Computed values

Compound  Space group  Theory  Remark  Result  experiment
SbAsSe3  Pnma  G0W0@r²SCAN  -  electrons' onset of fast impact ionisation by G0W0 3.79 eV; calculated band gap by G0W0, as the ionisation rates use it 0.88 eV; holes' onset of fast impact ionisation by G0W0 3.4 eV; lifetime of electrons 15 eV above the conduction bottom by G0W0 0.50 fs  -
YAM (Al2Y4O9)  -  r²SCAN  -  energy of formation -3.70 eV/atom  -
BaGe3O4  P-62c  HSE06  -  volume 17.0 Å³/atom  -
CrB  Cmcm  r²SCAN, from the optical spectrum  -  plasma energy of the free electrons 3.57 eV  -
Bi3SbTe6  R-3m  HSE06+D3  -  volume 31.8 Å³/atom  -
MgAl2SiN4  I-42m  Boltzmann equation in r²SCAN  -  share of the lattice thermal conductivity that is tunnelling between modes at 300 K by the Boltzmann equation in r2SCAN 0.00 %; ratio of the best direction's lattice thermal conductivity to the worst's at 300 K by the Boltzmann equation in r2SCAN 1.06; lattice thermal conductivity in its worst direction at 300 K by the Boltzmann equation in r2SCAN 118.84 W/(m K); mean width of the phonons, as a share of their frequency, at 300 K by the Boltzmann equation in r2SCAN 0.20 %; mean lattice thermal conductivity in r2SCAN at 300 K 123.4 W/(m K)  -
CdHgMg2S4  I-42m  r²SCAN  with a line 89% as strong at 240 cm⁻¹  strongest infrared line 343 cm⁻¹  -
Al10Si2O19  Pm  harmonic phonons in HSE06 (as a correction to r²SCAN's)  -  root-mean-square displacement of O along one axis at 298 K by HSE06 0.075 Å; mean frequency of O's phonons by HSE06 532 cm⁻¹  -
MoOF3  P21/c  r²SCAN  -  bulk modulus 15 GPa  -
La3Te2S(10-12) surface  P-3m1  r²SCAN+rVV10  -  work function 2.69 eV  -
RuV2N  P63/mmc  r²SCAN with the coupling to phonons  -  Sommerfeld coefficient γ in r2SCAN 7.99 mJ/(mol K²)  -
TaTi4C4(201) surface  C2/m  r²SCAN  -  work function 3.38 eV  -
Sn5Rh3Y2  Cmc21  phonons alone in r²SCAN, at 300 K  -  mean free path of electrons at 300 K in r2SCAN 5.8 nm  -
In3LaS6  P21/m  r²SCAN+rVV10  -  lattice thermal conductivity along a at 300 K by the Boltzmann equation in r2SCAN 1.37 W/(m K); lattice thermal conductivity along b at 300 K by the Boltzmann equation in r2SCAN 2.10 W/(m K); lattice thermal conductivity along c at 300 K by the Boltzmann equation in r2SCAN 1.07 W/(m K); free path beyond which half of the heat is carried at 300 K by the Boltzmann equation in r2SCAN 21.8 nm; mean lattice thermal conductivity with one isotope of each element at 300 K by the Boltzmann equation in r2SCAN 1.55 W/(m K); share of the heat-carrying phonons' scattering that is by four-phonon collisions at 300 K by the Boltzmann equation in r2SCAN 8.8 %  -
HfTe5  Cmcm  HSE06 with spin-orbit coupling  -  inversion energy by HSE06 (negative if inverted) -0.53 eV; band gap by HSE06 with spin-orbit coupling 0.00 eV; topological band gap by HSE06 0.00 eV  -
CdGeP2 chalcopyrite  -  HSE06  -  calculated band gap 1.68 eV  band gap = 1.8 eV (0 K)